PBEsol predicts that Co (P6$_3$/mmc, No. 194) (compressed along the [0001] axis, cell otherwise free to relax) has a shortest Co-Co distance (among the unstrained crystal's neighbours, at the highest stress) of 2.26 Å and a longest Co-Co distance (among the unstrained crystal's neighbours, at the highest stress) of 2.63 Å. ωB97M-V/SMD//B3LYP-D4 with no outer waters predicts that [Ce(SO$_4$)(H$_2$O)$_7$]⁺(aq) (dodecahedral, doublet, ligand bound by 1 sulfuryl O; ligand, in any protonation state: sulfate) has a Wiberg bond order from Ce to the ligand's sulfuryl O of 0.51, a lowest Wiberg bond order from Ce to water of 0.27 and a highest Wiberg bond order from Ce to water of 0.32. rev-vdW-DF2//r2SCAN+rVV10 predicts that the reaction O-H* + MoCl5 → O-MoCl4* + HCl at a full inhibitor layer of acetic acid (bound by AcOH + OH* → C2H3O2* + H2O; 3.4 per nm²), less one molecule per cell, on amorphous SiO2 with 4.1 OH per nm² (1.45 nm² cell) (remark: not checked against measurements; one patch of a glass that a learned potential made; the slab has a lower form) has a transition-state energy (relative to the separated reactants) of 0.27 eV, an activation barrier (from the adsorbed state) of 1.21 eV, a shift of the transition-state energy by the inhibitor (inhibited less uninhibited surface, each at its best site) of 0.58 eV, a reaction energy (from the separated reactants to the adsorbed products) of -0.33 eV and a reaction energy (from the separated reactants to the separated products) of -0.12 eV. r2SCAN on r2SCAN+rVV10 geometries predicts that an O atom (in C2H7OSi; bonded to H and Si, and to Hf of the surface) of the adsorbed product of the step O-SiMe2(NMe2)* + H2O → O-SiMe2(OH)* + HNMe2 (earlier: SiMe2(NMe2)2 binds at O-H and loses NMe2 as HNMe2) on OH-terminated m-HfO$_2$($\bar{1}$11) (terminal OH: 2.3 nm⁻², bridging OH: 2.3 nm⁻²) (at a coverage of 0.76/nm²) (remark: the product may have lower forms) has a Bader charge of O (ground state) of -1.46 e, a Bader charge of O (with the core hole, counting its charge) of -1.05 e and an adsorbate's gain of Bader electrons with the core hole (which overstates the charge transfer) of 0.19.